DFT results

TaNb2Si2 (P4/mbm), neutral Si vacancy, 30-atom cell; LDA; DOS within ~0.4 eV of EF: 0.485 states/eV per atom
cubic carbon (C) (Fd3̄m, No. 227), (111) surface, 4.1-Å-thick slab passivated with hydrogen; SCAN; CBM depth below vacuum: 0.7 eV
CaSc2Pt3 (P4/mmm), (101) surface, 12.4 Å film; HSE06 (remark: doubtful); DOS within ~0.2 eV of EF: 0.491 states/eV per atom
tetragonal V-Mo-Ir compound V₄MoIr₅ (P4/mmm, No. 123); r2SCAN; unit cell dimension a: 2.740 angstrom; lattice parameter c: 18.45 angstrom; crystal density: 15.11 g cm⁻³; average nearest-neighbour interatomic distance: 2.662 angstrom; shortest interatomic distance: 2.652 angstrom
tetragonal Nb-Pt compound NbPt₈ (I4/mmm, No. 139); r2SCAN; atomic volume: 15 Å³/atom
tetragonal HfZr₂CN₂ (I4/mmm, No. 139); rMGGAC; DOS within ~0.4 eV of EF: 0.242 states/eV per atom
Eu2Cu3AuGe4 (C222); SevenNet-l3i5 (machine-learned potential); bulk modulus B0: 77 GPa
tetragonal mercury phosphide (HgP₂) (P4₃2₁2, No. 96), (001) surface, 14.7 Å thin film; LDA; CBM depth below vacuum: 3.5 eV
monoclinic CsThS₂F (100) (P2₁/m, No. 11), 7.9 Å thin film; HSEsol; calculated Eg: 3.9 eV
cubic vanadium aluminum selenide (V₄AlSe₈) (F4̄3m, No. 216), neutral native aluminum interstitial (Alᵢ), 26-atom supercell, elemental reference states; PET-OMat-S (machine-learned potential); defect formation enthalpy ΔHf: 1.0 eV
tetragonal K₅HBr₄ (I4/mmm, No. 139); BEEF-vdW; calculated Eg: 3.4 eV
orthorhombic titanium molybdenum silicide (Ti₄MoSi₃) (Cmmm, No. 65), neutral interstitial oxygen (Oᵢ), periodic cell with 32 atoms; SCAN+rVV10; DOS within ~0.4 eV of EF: 0.703 states/eV per atom